{"formula": "InZnIrCa", "sg": "#36", "xc": "r²SCAN", "DOS at E_F with SOC [per eV per atom]": 0.54}
{"formula": "Y3P2Te", "sg": "#194", "xc": "r2SCAN+rVV10", "DOS at E_F with SOC [per eV per atom]": 0.23}
{"formula": "Ir2RuFe", "sg": "#123", "xc": "r²SCAN", "DOS at E_F with SOC [per eV per atom]": 0.72, "cohesive energy with SOC [eV per atom]": 5.95}
{"formula": "Zn23Hf6Si", "sg": "#225", "xc": "r²SCAN", "DOS at E_F with SOC [per eV per atom]": 0.25, "cohesive energy with SOC [eV per atom]": 2.75}
{"formula": "LiAcPt2Ge2", "sg": "P-3m1", "xc": "r²SCAN", "DOS at E_F with SOC [per eV per atom]": 0.54}
{"formula": "SnCu4BaP2", "sg": "#123", "xc": "r²SCAN", "DOS at E_F with SOC [per eV per atom]": 0.36}
{"formula": "Nb2Ta4Ti5", "sg": "#2", "xc": "r²SCAN", "DOS at E_F with SOC [per eV per atom]": 1.42, "cohesive energy with SOC [eV per atom]": 5.95}
{"formula": "SnAuTi6", "sg": "#200", "xc": "r²SCAN", "DOS at E_F with SOC [per eV per atom]": 0.62}
{"formula": "UIn2RbBr8", "sg": "#10", "xc": "r2SCAN+rVV10", "DOS at E_F with SOC [per eV per atom]": 0.36}
{"formula": "GaAuSc2", "sg": "#225", "xc": "r²SCAN", "DOS at E_F with SOC [per eV per atom]": 0.50}
{"formula": "Cr5Te2Se6", "sg": "#12", "xc": "r²SCAN", "DOS at E_F with SOC [per eV per atom]": 0.31}
{"formula": "Tl2BF8", "sg": "#21", "xc": "r²SCAN", "DOS at E_F with SOC [per eV per atom]": 0.14}